Calculated properties

| Compound | System | Theory | Remark | Electric quadrupole interaction constant C_Q(⁶⁷Zn) [MHz] | Asymmetry parameter of the nuclear quadrupole interaction |
|---|---|---|---|---|---|
| a-InGaZnO₄ (cooling rate 3 K/ps) | Zn atom (bonded to 4 O; 2.41 Å from the defect) at an O vacancy holding two H (charge +2; as one H on metal and a hydroxyl; the missing O was bonded to 3 Ga; nearest metals Ga at 1.6 Å, Ga at 2.1 Å, Ga at 2.7 Å, Ga at 2.9 Å and In at 3.4 Å) | DFT-r2SCAN | such values missed their lab check; a learned potential made the glass; includes a lasting rearrangement of the glass | 20.5 | 0.47 |